First-principles data

Compound & Case & Method & Remark & Result \\
\hline
amorphous ZrO2 & reaction Zr-O + HCl → Zr-Cl + H-O of one molecule with one Zr-O bond, at one 1.94 Å bond picked for a low transition state and for a low product, with the attacked Zr bonded to 6 O, and the leaving O to 2 Zr at an angle of 150° to the bond, in the product & r2SCAN+rVV10 & a learned potential made the glass; other bonds change too; the molecule falls apart with no barrier & Bader charge on the attacked Zr atom 2.64 e; atoms-in-molecules (AIM) net charge of the leaving oxygen -1.34 e; q$_{Bader}$(Cl of the molecule) -0.69 e; Bader charge on the transferred H atom 0.62 e \\
ZrSiO$_4$ (amorphous) & reaction Zr-O + H2O → Zr-OH + H-O of one molecule with one Zr-O bond, at one 2.12 Å bond picked as typical, with the attacked Zr bonded to 7 O, and the leaving O to 3 Zr at angles of 109° and 132° to the bond, with the molecule beside it, before it reacts & r2SCAN+rVV10 & a learned potential made the glass; other bonds change too & Bader charge on the attacked Zr atom 2.70 e; atoms-in-molecules (AIM) net charge of the leaving oxygen -1.30 e; q$_{Bader}$(O of the molecule) -1.36 e; Bader charge on the transferred H atom 0.67 e \\
Zr$_2$Al$_2$O$_7$ (amorphous) & reaction Zr-O + H2O → Zr-OH + H-O of one molecule with one Zr-O bond, at one 2.18 Å bond picked for a low transition state, with the attacked Zr bonded to 6 O, and the leaving O to 3 Zr at angles of 104° and 133° to the bond, in the product & r2SCAN+rVV10 & a learned potential made the glass; other bonds change too; the attacked bond doesn't fully break & Bader charge on the attacked Zr atom 2.68 e; atoms-in-molecules (AIM) net charge of the leaving oxygen -1.43 e; q$_{Bader}$(O of the molecule) -1.33 e; Bader charge on the transferred H atom 0.65 e \\